Simulation summary

## Ti7Si3 (Fmmm)
r²SCAN results
site magnetic moment (max.): 0.80 μ_B
magnetisation μ<sub>0M</sub>: 0.02 T
unsigned degree of spin polarisation at E<sub>F</sub>: 5 %

## iron germanide Fe<sub>4</sub>Ge<sub>3</sub> (P-3m1)
r²SCAN results
remark: the magnetic order is undecided
site magnetic moment (max.): 2.45 μ_B
magnetisation μ<sub>0M</sub>: 0.00 T
unsigned degree of spin polarisation at E<sub>F</sub>: 0.00 %
energetic preference for ferromagnetism over the lowest-lying alternative ordering: -13 meV per magnetic atom

## TiTcO4 (I41md)
r2SCAN+U results
E<sub>form</sub>: -2.53 eV per atom

## sodium strontium phosphide NaSrP (P4/nmm), (211) facet
r2SCAN+rVV10 results
surface energy per unit area: 0.73 J/m²

## CuSnOF7 (P-1)
r2SCAN+rVV10 results
E<sub>form</sub>: -2.00 eV per atom

## BaCu8Te6S (Pm-3)
r²SCAN results
density: 6.91 g/cm^3
cohesive energy per atom: 3.41 eV per atom
DOS at E<sub>F</sub>: 0.241 per eV per atom

## P<sub>2</sub>S<sub>5</sub> (diphosphorus pentasulfide) (C2)
r2SCAN+rVV10 results
magnetic moment: 0.00 μB per atom

## europium nickel nitride EuNi<sub>3</sub>N<sub>3</sub> (Pmm2)
r²SCAN results
remark: the magnetic order is undecided
magnetic moment: 0.64 μB per atom